PBEsol predicts that a neutral sulfur vacancy (V(S)) (site 1 of 3) in 6H-ZnS [P63mc, No. 186] (36-atom cell) has an average outward displacement of the defect's nearest neighbors of -0.282 Å and a max. displacement of host atoms of 0.535 Å.
PBEsol predicts that neutral zinc on the indium site (Zn(In)) in tetragonal Ag6ZnIn [P4/mmm, No. 123] (32-atom cell, from the pure elements) (remark: doubtful: it includes the strain energy of another functional's geometry) has an E_f of 0.4 eV.
PBEsol predicts that monoclinic Zn2Sn2GeO8 [C2/m, No. 12] has a shortest interatomic distance of 1.880 Å.
PBEsol gives the (100) face of orthorhombic ordered CrAs0.5Sb0.5 [Pmn21, No. 31] (7.3 Å film) a density of states within about 0.2 eV of the Fermi energy of 0.730 states/eV per atom, a degree of spin polarisation around EF of 37.33 % and a largest local spin magnetic moment μ_spin of 3.053 μB.
PBE gives a film, in (100) orientation, of PdPtS2 (about 9 Å thick ({101} on the underlying tetragonal axes), with Se for the outermost S) an electron affinity of 5.1 eV.
PBEsol predicts that a substitutional bismuth impurity at the germanium site (Bi(Ge)) (site 2 of 6) in monoclinic ordered Si0.5Ge0.5 [Cm, No. 8] (5.56% Bi) has an a-axis lattice constant of 9.631 Å, a b-axis length of 3.951 Å, a c of 15.27 Å, a mean distance between the dopant and its 4 nearest neighbours of 2.667 Å and a volume change per atom of 2.056 %.
LDA predicts that a substitutional selenium impurity at the tellurium site (Se(Te)) (site 2 of 4) in monoclinic ordered Sn0.2Ge0.8S0.2Te0.8 [Cm, No. 8] (1 in 12) (remark: doubtful: it includes the strain energy of another functional's geometry) has a substitutional energy of -0.2 eV.
PBE predicts that rhombohedral CdSnSb2 [R3m, No. 160] has a density of states within about 0.4 eV of the Fermi energy of 0.256 states/eV per atom.
PET-OMat-S (machine-learned potential) gives hexagonal ordered NiP0.5As0.5 [P-6m2, No. 187] a ΔHf of -0.3 eV/atom.
LDA gives a 2D sheet of Bi6Te6SeS2 (remark: doubtful: it includes the strain energy of another functional's geometry) an enthalpy of mixing from the two-dimensional end members Bi2Te2Se and Bi2Te2S of the same structure type of 2.742 meV atom⁻¹.
r2SCAN predicts that tetragonal Sr4Sb4BiP3 [I4mm, No. 107] has a ρ of 5.077 g/cm3, a mean nearest-neighbour (NN) spacing of 2.737 Å, an a-axis lattice constant of 6.430 Å, a c of 18.03 Å, an average distance between each P atom and its closest neighbour of 2.464 Å and an average distance between each Bi atom and its closest neighbour of 2.824 Å.
PET-OMat-S (machine-learned potential) predicts that the (10-10) face of hexagonal BaTl2 [P63/mmc, No. 194] (9.1 Å film) has a surface energy per unit area of 0.6 J m-2.